Simulation summary

Calculations on Na<sub>2</sub>PdTe<sub>2</sub> (Cmc2<sub>1</sub>, #36) with HSE06 yield a V/N of 27.6 Å³ per atom.
Calculations on Li<sub>2</sub>TiO<sub>3</sub> (lithium metatitanate) (Imm2, #44) with r2SCAN yield an incompressibility of 117 GPa.